Calculated properties

We ran r2SCAN on B7CoY3 in Cmcm and found that its Drude plasma energy ħΩ_p is 1.79 eV, its square root of the mean-square Fermi velocity is 2.56 ×10⁵ m/s, its electrical resistivity times electron MFP is 41.6 ×10⁻¹⁶ Ω m², its ħω_p,min is 1.23 eV, its ωp,max is 2.48 eV and its figure of merit ρλ along the optimal transport axis is 23.4 ×10⁻¹⁶ Ω m².
When HfPd9Ga2 in P4/mmm is calculated with r2SCAN, the Drude plasma energy ħΩ_p is 3.47 eV, the square root of the mean-square Fermi velocity is 3.48 ×10⁵ m/s, the electrical resistivity times electron MFP is 16.9 ×10⁻¹⁶ Ω m², the ħω_p,min is 2.93 eV, the ωp,max is 3.71 eV and the figure of merit ρλ along the optimal transport axis is 16.1 ×10⁻¹⁶ Ω m².